Calculated properties

Q: What does ωB97M-V/C-PCM//B3LYP-D4 give for the breaking of the Sc-O bond in a cluster model of Sc<sub>2</sub>O<sub>3</sub>, ScF<sub>2</sub>(H<sub>2</sub>O)-OSc(OH)<sub>2</sub>(H<sub>2</sub>O), on reaction with H<sub>3</sub>PO<sub>4</sub> in the aqueous phase (with 3 more explicit water molecules and 1 mol dm⁻³ etchant, entering group attaches to the metal first, not the most favourable route found) (remark: this method missed its lab check; the metal has fewer neighbors than in many solids, so may react far more easily than its film; the metal may hold too few waters; ωB97M-V's barriers on metals are below measured ones; forms with a further bridge, which can be much lower, were left out)?
A: The activation free energy at 25 °C (largest rise from the reactants or any earlier minimum) is 57.2 kJ mol⁻¹.

Task: estimate the LC-ωPBE-D3(BJ)/SMD//B3LYP-D4 result for the aqueous cleavage of the Si-O bond of Si(OSiH3)2(CH3)-OSiH3 (a cluster model of a low-k organosilicate) by water (helped by F⁻) (associative pathway, 3 additional explicit waters, etchant concentration 1 mol/L) (remark: this method missed its lab check).
Answer: activation free energy at 25 °C (largest rise from the reactants or any earlier minimum) 93.7 kJ mol⁻¹ and decadic logarithm of the Eyring–Polanyi rate per bond in s⁻¹ at 25 °C with etchant at 1 mol dm⁻³ -3.6

Q: What does LC-ωPBE-D3(BJ)/SMD//B3LYP-D4 give for neutral Sc–O bond hydrolysis in ScF<sub>2</sub>(H<sub>2</sub>O)–OSc(OH)<sub>2</sub>(H<sub>2</sub>O) (Sc<sub>2</sub>O<sub>3</sub> cluster model) in water (pure-water hydrolysis, 3 explicit water molecules added) (remark: this method missed its lab check; the metal has fewer neighbors than in many solids, so may react far more easily than its film; the metal may hold too few waters; ωB97M-V's barriers on metals are below measured ones; forms with a further bridge, which can be much lower, were left out)?
A: The activation free energy at 25 °C (largest rise from the reactants or any earlier minimum) is 45.8 kJ mol⁻¹ and the log10 of the per-bond transition state theory rate in s⁻¹ at 25 °C in pure H2O is 4.8.

Task: estimate the r²SCAN-D4/SMD//B3LYP-D4 result for the cleavage of the Si–C bond in SiF<sub>3</sub>-CH<sub>2</sub>CH<sub>2</sub>SiH<sub>3</sub> (model cluster for SiC or SiCO) by aqueous F⁻ (associative pathway, 3 additional explicit waters, etchant concentration 1 mol/L) (remark: this method missed its lab check).
Answer: Gibbs free energy barrier at 25 °C (largest rise from the reactants or any preceding minimum, including off-path minima) 106.2 kJ mol⁻¹ and decadic logarithm of the Eyring–Polanyi rate per bond in s⁻¹ at 25 °C with etchant at 1 mol dm⁻³ -5.8

Q: What does LC-ωPBE-D3(BJ)/SMD//B3LYP-D4 give for the aqueous oxidation of the Si-Si bond of SiH(NH2)2-SiH3 (a cluster model of silicon-rich nitride) by HO2⁻ (3 additional explicit water molecules, 1 M etchant, stepwise oxidation, alternative to the lowest pathway found) (remark: this method missed its lab check)?
A: The activation free energy at 25 °C (largest rise from the reactants or any earlier minimum) is 82.5 kJ mol⁻¹.

Q: What does PBE0-D3(BJ)/SMD//B3LYP-D4 give for the aqueous cleavage of the B-O bond of B(OH)F-OSi(OH)3 (a cluster model of borosilicate glass) by two HF (3 further explicit waters, etchant at 1 mol/L, its parts already together, associative path) (remark: this method missed its lab check; rough, as its top isn't a saddle; a lower path may exist)?
A: The activation free energy at 25 °C (largest rise from the reactants or any earlier minimum) is 43.1 kJ mol⁻¹ and the log10(k<sub>Eyring</sub>/s⁻¹) per bond at 25 °C with 1 mol/L pre-associated etchant is 5.2.

Task: estimate the r²SCAN-D4/SMD//B3LYP-D4 result for aqueous Si-N bond rupture in the Si(OSiH<sub>3</sub>)<sub>2</sub>(NH<sub>2</sub>)-NHSiH<sub>3</sub> cluster model of Si oxynitride with H<sub>2</sub>F<sub>3</sub>⁻ as the etching species (extra explicit waters: 3, etchant: 1 M, mechanism: associative, path: alternative to the lowest found) (remark: this method missed its lab check; ωB97M-V's Si-N barriers are far below those from measured etch rates).
Answer: activation free energy at 25 °C (largest rise from the reactants or any earlier minimum) 48.8 kJ mol⁻¹

Q: What does LC-ωPBE-D3(BJ)/SMD//B3LYP-D4 give for neutral Ge–Si bond hydrolysis in Ge(OH)F<sub>2</sub>–SiH<sub>3</sub> (SiGe cluster model) in water (competing associative path, not the lowest found, 3 extra explicit waters, pure water) (remark: this method missed its lab check; rough, as a constrained structure stands in for a saddle; ωB97M-V's barriers for Ge and SiGe are far above those from measured etch rates)?
A: The activation free energy at 25 °C (largest rise from the reactants or any earlier minimum) is 203.3 kJ mol⁻¹.

Task: estimate the LC-ωPBE-D3(BJ)/SMD//B3LYP-D4 result for the aqueous cleavage of the B-N bond of B(NH2)(OH)-NHB(NH2)2 (a cluster model of boron nitride) by water (3 further explicit waters, in pure water, associative path) (remark: this method missed its lab check).
Answer: activation free energy at 25 °C (largest rise from the reactants or any earlier minimum) 78.3 kJ mol⁻¹ and log10 of the per-bond transition state theory rate in s⁻¹ at 25 °C in pure H2O -0.9

Task: estimate the LC-ωPBE-D3(BJ)/SMD//B3LYP-D4 result for the aqueous etch step in which HF<sub>2</sub>⁻ breaks the Si-O bond of the Ti-silicate cluster SiF<sub>3</sub>-OTi(OH)<sub>3</sub> (associative pathway, 3 additional explicit waters, etchant concentration 1 mol/L) (remark: this method missed its lab check; the metal has fewer neighbors than in many solids, so may react far more easily than its film; the metal may hold too few waters; forms with a further bridge, which can be much lower, were left out).
Answer: activation free energy at 25 °C (largest rise from the reactants or any earlier minimum) 57.0 kJ mol⁻¹ and decadic logarithm of the Eyring–Polanyi rate per bond in s⁻¹ at 25 °C with etchant at 1 mol dm⁻³ 2.8

Task: estimate the PBE0-D3(BJ)/SMD//B3LYP-D4 result for the aqueous cleavage of the Si-N bond of SiF3-NHSiF3 (a cluster model of silicon nitride) by water (3 further explicit waters, in pure water, associative path) (remark: this method missed its lab check; ωB97M-V's Si-N barriers are far below those from measured etch rates).
Answer: activation free energy at 25 °C (largest rise from the reactants or any earlier minimum) 31.7 kJ mol⁻¹ and log10 of the per-bond transition state theory rate in s⁻¹ at 25 °C in pure H2O 7.2

Task: estimate the ωB97M-V/C-PCM//B3LYP-D4 result for H<sub>3</sub>O⁺-assisted hydrolysis of Ti(OH)F<sub>2</sub>–OTi(OH)<sub>3</sub> (a cluster mimicking TiO<sub>2</sub>) at the Ti–O bond in water (with 3 extra water molecules treated explicitly, 1 mol L⁻¹ etchant, via hydrolysis) (remark: this method missed its lab check; the metal has fewer neighbors than in many solids, so may react far more easily than its film; the metal may hold too few waters; ωB97M-V's barriers on metals are below measured ones; forms with a further bridge, which can be much lower, were left out).
Answer: activation free energy at 25 °C (largest rise from the reactants or any earlier minimum) 52.0 kJ mol⁻¹ and decadic logarithm of the Eyring–Polanyi rate per bond in s⁻¹ at 25 °C with etchant at 1 mol dm⁻³ 3.7

Task: estimate the ωB97M-V/SMD//B3LYP-D4 result for the aqueous reaction of H<sub>3</sub>PO<sub>4</sub> with Si(NH<sub>2</sub>)<sub>2</sub>(OH)–NHSiH<sub>3</sub> (a molecular model of silicon nitride) to cleave the Si–N linkage (3 additional explicit water molecules, 1 M etchant, associative mechanism, second alternative to the lowest pathway found) (remark: this method missed its lab check; ωB97M-V's Si-N barriers are far below those from measured etch rates).
Answer: activation free energy at 25 °C (largest rise from the reactants or any earlier minimum) 63.6 kJ mol⁻¹

Q: What does LC-ωPBE-D3(BJ)/SMD//B3LYP-D4 give for H<sub>2</sub>O<sub>2</sub> oxidation of the Si-Si bond in SiF<sub>3</sub>-SiF<sub>3</sub>, a cluster model of silicon, in water (3 additional explicit water molecules, 1 M etchant, stepwise oxidation) (remark: this method missed its lab check)?
A: The activation free energy at 25 °C (largest rise from the reactants or any earlier minimum) is 52.2 kJ mol⁻¹ and the decadic logarithm of the Eyring–Polanyi rate per bond in s⁻¹ at 25 °C with etchant at 1 mol dm⁻³ is 3.6.

Task: estimate the ωB97M-V/C-PCM//B3LYP-D4 result for the aqueous cleavage of the Zn-O bond of Zn(OH)(H2O)2-OIn(OH)2(H2O) (a cluster model of an oxide of In, Ga, Zn or Sn, such as IGZO or ITO) by H3PO4 (3 further explicit waters, etchant at 1 mol/L, an alternative to the lowest path found, a path on which the metal first binds the new group) (remark: this method missed its lab check; the metal has fewer neighbors than in many solids, so may react far more easily than its film; the metal may hold too few waters; ωB97M-V's barriers on metals are below measured ones; forms with a further bridge, which can be much lower, were left out).
Answer: activation free energy at 25 °C (largest rise from the reactants or any earlier minimum) 42.1 kJ mol⁻¹

Task: estimate the LC-ωPBE-D3(BJ)/SMD//B3LYP-D4 result for the aqueous hydrolysis of the germanium model compound Ge(OH)F<sub>2</sub>-GeH<sub>3</sub> at the Ge-Ge bond (3 additional explicit water molecules, pure water, direct pathway without an adduct, not the lowest path found) (remark: this method missed its lab check; ωB97M-V's barriers for Ge and SiGe are far above those from measured etch rates).
Answer: activation free energy at 25 °C (largest rise from the reactants or any earlier minimum) 190.5 kJ mol⁻¹

Q: What does PBE0-D3(BJ)/SMD//B3LYP-D4 give for the aqueous cleavage of the Ge-Si bond of GeH(OH)2-SiH3 (a cluster model of SiGe) by F⁻ with NH4⁺ (3 further explicit waters, etchant at 1 mol/L, its parts already together, associative path) (remark: this method missed its lab check; ωB97M-V's barriers for Ge and SiGe are far above those from measured etch rates)?
A: The activation free energy at 25 °C (largest rise from the reactants or any earlier minimum) is 135.1 kJ mol⁻¹ and the log10(k<sub>Eyring</sub>/s⁻¹) per bond at 25 °C with 1 mol/L pre-associated etchant is -10.9.

Q: What does ωB97M-V/C-PCM//B3LYP-D4 give for aqueous Ta-O scission with OH⁻ as the etching species (TaO(OH)<sub>2</sub>-OTaO(OH)<sub>2</sub> cluster for Ta<sub>2</sub>O<sub>5</sub>) (with 4 extra water molecules treated explicitly, 1 mol L⁻¹ etchant, via hydrolysis) (remark: this method missed its lab check; the metal has fewer neighbors than in many solids, so may react far more easily than its film; the metal may hold too few waters; ωB97M-V's barriers on metals are below measured ones; forms with a further bridge, which can be much lower, were left out)?
A: The activation free energy at 25 °C (largest rise from the reactants or any earlier minimum) is 69.7 kJ mol⁻¹ and the decadic logarithm of the Eyring–Polanyi rate per bond in s⁻¹ at 25 °C with etchant at 1 mol dm⁻³ is 0.6.

Task: estimate the r²SCAN-D4/SMD//B3LYP-D4 result for the aqueous cleavage of the Ge-Si bond of GeH3-SiH3 (a cluster model of SiGe) by acid hydrolysis with H3O⁺ (3 further explicit waters, etchant at 1 mol/L, an alternative to the lowest path found, dissociative path) (remark: this method missed its lab check; rough, as a constrained structure stands in for a saddle; ωB97M-V's barriers for Ge and SiGe are far above those from measured etch rates).
Answer: activation free energy at 25 °C (largest rise from the reactants or any earlier minimum) 195.9 kJ mol⁻¹

Q: What does PBE0-D3(BJ)/SMD//B3LYP-D4 give for acid hydrolysis of the Ge-Ge bond of Ge(GeH<sub>3</sub>)<sub>2</sub>(OH)-GeH<sub>3</sub> with H<sub>3</sub>O⁺ in aqueous solution (germanium cluster model) (with 3 extra water molecules treated explicitly, 1 mol L⁻¹ etchant, direct pathway involving no adduct) (remark: this method missed its lab check; probably too high, as the hydronium must stay beside the bond; ωB97M-V's barriers for Ge and SiGe are far above those from measured etch rates)?
A: The activation free energy at 25 °C (largest rise from the reactants or any earlier minimum) is 164.6 kJ mol⁻¹ and the decadic logarithm of the Eyring–Polanyi rate per bond in s⁻¹ at 25 °C with etchant at 1 mol dm⁻³ is -16.0.

Task: estimate the LC-ωPBE-D3(BJ)/SMD//B3LYP-D4 result for the aqueous oxidation of the In-As bond of In(OH)2(H2O)-AsH2 (a cluster model of InAs) by H2O2 with H3O⁺ (3 further explicit waters, etchant at 1 mol/L, its parts already together, multistep oxidation) (remark: this method missed its lab check; B3LYP-D4 and ωB97M-V disagree, so the saddle may be misplaced; the metal has fewer neighbors than in many solids, so may react far more easily than its film; the metal may hold too few waters; ωB97M-V's barriers on metals are below measured ones).
Answer: activation free energy at 25 °C (largest rise from the reactants or any earlier minimum) 123.1 kJ mol⁻¹ and log10(k<sub>Eyring</sub>/s⁻¹) per bond at 25 °C with 1 mol/L pre-associated etchant -8.8

Task: estimate the ωB97M-V/SMD//B3LYP-D4 result for hydrolytic Si–Si scission of Si(OH)<sub>3</sub>-Si(SiH<sub>3</sub>)(GeH<sub>3</sub>)<sub>2</sub>, a cluster model for SiGe, in water (associative mechanism, in pure water, 3 extra water molecules treated explicitly) (remark: this method missed its lab check).
Answer: activation free energy at 25 °C (largest rise from the reactants or any earlier minimum) 83.9 kJ mol⁻¹ and log10 of the per-bond transition state theory rate in s⁻¹ at 25 °C in pure H2O -1.9

Task: estimate the r²SCAN-D4/SMD//B3LYP-D4 result for the aqueous oxidation of the Si-H bond of Si(OSiH3)2(SiH3)-H (a cluster model of silicon's native oxide) by H2O2 with HCl (3 further explicit waters, etchant at 1 mol/L, its parts already together, one-step oxidation) (remark: this method missed its lab check; another saddle is lower in this method).
Answer: activation free energy at 25 °C (largest rise from the reactants or any earlier minimum) 85.1 kJ mol⁻¹ and log10(k<sub>Eyring</sub>/s⁻¹) per bond at 25 °C with 1 mol/L pre-associated etchant -2.1

Task: estimate the ωB97M-V/SMD//B3LYP-D4 result for the aqueous oxidation of the Si-H bond of Si(SiH3)3-H (a cluster model of silicon) by H2O2 (4 further explicit waters, etchant at 1 mol/L, multistep oxidation) (remark: this method missed its lab check).
Answer: activation free energy at 25 °C (largest rise from the reactants or any earlier minimum) 145.9 kJ mol⁻¹, decadic logarithm of the Eyring–Polanyi rate per bond in s⁻¹ at 25 °C with etchant at 1 mol dm⁻³ -12.8 and log k<sub>2</sub> (Eyring, per bond, k<sub>2</sub> in M⁻¹ s⁻¹, 25 °C, infinite dilution) -12.8

Q: What does r²SCAN-D4/SMD//B3LYP-D4 give for the aqueous etch step in which water breaks the Si-H bond of Si(SiH<sub>3</sub>)<sub>2</sub>F-H (cluster model for silicon) with the aid of H<sub>3</sub>PO<sub>4</sub> (associative pathway, 3 additional explicit waters, etchant concentration 1 mol/L) (remark: this method missed its lab check)?
A: The activation free energy at 25 °C (largest rise from the reactants or any earlier minimum) is 80.3 kJ mol⁻¹ and the decadic logarithm of the Eyring–Polanyi rate per bond in s⁻¹ at 25 °C with etchant at 1 mol dm⁻³ is -1.3.

Task: estimate the PBE0-D3(BJ)/SMD//B3LYP-D4 result for the aqueous cleavage of the Si-Ge bond of Si(GeH3)(OH)2-GeH3 (a cluster model of SiGe) by water (4 further explicit waters, in pure water, associative path) (remark: this method missed its lab check; ωB97M-V's barriers for Ge and SiGe are far above those from measured etch rates).
Answer: activation free energy at 25 °C (largest rise from the reactants or any earlier minimum) 67.1 kJ mol⁻¹ and log10 of the per-bond transition state theory rate in s⁻¹ at 25 °C in pure H2O 1.0

Q: What does ωB97M-V/SMD//B3LYP-D4 give for the aqueous oxidation of the Si-H bond of Si(OSiH3)(SiH3)2-H (a cluster model of silicon's native oxide) by H2O2 with HCl (3 further explicit waters, etchant at 1 mol/L, its parts already together, an alternative to the lowest path found, one-step oxidation) (remark: this method missed its lab check; probably too high, as this functional overestimates saddles with a long O-O bond)?
A: The activation free energy at 25 °C (largest rise from the reactants or any earlier minimum) is 130.2 kJ mol⁻¹.

Q: What does PBE0-D3(BJ)/SMD//B3LYP-D4 give for Ge–O bond cleavage in Ge(OGeH<sub>3</sub>)(OH)<sub>2</sub>-OGeH<sub>3</sub> (a cluster model of GeO<sub>2</sub>) by H<sub>2</sub>O<sub>2</sub> in aqueous solution with the reagent's O–O bond left intact (associative pathway, 3 additional explicit waters, etchant concentration 1 mol/L) (remark: this method missed its lab check)?
A: The activation free energy at 25 °C (largest rise from the reactants or any earlier minimum) is 55.1 kJ mol⁻¹ and the decadic logarithm of the Eyring–Polanyi rate per bond in s⁻¹ at 25 °C with etchant at 1 mol dm⁻³ is 3.1.

Task: estimate the PBE0-D3(BJ)/SMD//B3LYP-D4 result for Si-Si bond cleavage in Si(SiH<sub>3</sub>)(OH)<sub>2</sub>-SiH<sub>3</sub> (a cluster model of silicon) by F⁻ in aqueous solution (associative pathway, 2 additional explicit waters, etchant concentration 1 mol/L) (remark: this method missed its lab check).
Answer: activation free energy at 25 °C (largest rise from the reactants or any earlier minimum) 38.3 kJ mol⁻¹ and decadic logarithm of the Eyring–Polanyi rate per bond in s⁻¹ at 25 °C with etchant at 1 mol dm⁻³ 6.1

Task: estimate the PBE0-D3(BJ)/SMD//B3LYP-D4 result for Si–Ge bond oxidation by peracetic acid in water (Si(OH)<sub>3</sub>–Ge(SiH<sub>3</sub>)<sub>3</sub> cluster model of SiGe) (3 additional explicit water molecules, 1 M etchant, stepwise oxidation) (remark: this method missed its lab check; ωB97M-V's barriers for Ge and SiGe are far above those from measured etch rates).
Answer: activation free energy at 25 °C (largest rise from the reactants or any earlier minimum) 70.7 kJ mol⁻¹ and decadic logarithm of the Eyring–Polanyi rate per bond in s⁻¹ at 25 °C with etchant at 1 mol dm⁻³ 0.4

Task: estimate the ωB97M-V/SMD//B3LYP-D4 result for the oxidation of the Si–C bond in low-k OSG (modeled as a Si(OH)<sub>2</sub>F-CH<sub>3</sub> cluster) by H<sub>2</sub>O<sub>2</sub> in water (3 additional explicit water molecules, 1 M etchant, stepwise oxidation, alternative to the lowest pathway found) (remark: this method missed its lab check; probably too high, as this functional overestimates saddles with a long O-O bond).
Answer: activation free energy at 25 °C (largest rise from the reactants or any earlier minimum) 161.2 kJ mol⁻¹

Task: estimate the DLPNO-CCSD(T)/CBS//B3LYP-D4 plus ωB97M-V/SMD solvation result for Si–Si bond scission by HF<sub>2</sub>⁻ in water for the silicon model cluster Si(SiH<sub>3</sub>)F<sub>2</sub>–SiH<sub>3</sub> (1 extra explicit water, etchant concentration 1 mol dm⁻³, secondary associative pathway (the lowest path found is another)) (remark: this method missed its lab check; rough, as a constrained structure stands in for a saddle; with so few waters the barrier may be far off).
Answer: activation free energy at 25 °C (largest rise from the reactants or any earlier minimum) 66.7 kJ mol⁻¹